{"compound": "TiN(001)/m-HfO2(010)/TiN(001) (+3.7 O/nm²)", "system": "model's 24 N atoms bonded to five Ti in the electrode in a stack", "method": "PBEsol on r2SCAN geometries", "remark": "atoms' shifts narrowly missed their lab check; one small model of the interface", "average initial-state N 1s core-electron binding energy shift (ΔCEBE) from the mean line in the electrode interior [eV]": -0.53, "minimum initial-state N 1s core-level shift relative to the mean line inside the electrode [eV]": -0.65, "max. initial-state N 1s BE shift vs. the mean BE inside the electrode [eV]": -0.40}
{"compound": "Si3N4/GaN(1-100)", "system": "model's 14 N atoms bonded to three Ga and one Si in the GaN in a stack", "method": "PBEsol on HSE06 geometries", "remark": "atoms' shifts narrowly missed their lab check; one small model of the interface", "mean initial-state ΔBE(N 1s) relative to the GaN interior average [eV]": 0.10, "min ΔEB(N 1s, initial state) relative to the GaN interior mean [eV]": -0.15, "highest initial-state N 1s core-level shift with respect to the mean in the GaN interior [eV]": 0.47}